Q: What does HSE give for Zn3BeTe4 (space group I-42m)?
A: The calculated least direct gap is 2.82 eV and the calculated band gap with spin-orbit coupling is 2.48 eV.

Task: estimate the HSE result for cotunnite-type CaH2 (space group Pnma).
Answer: calculated least direct gap 4.87 eV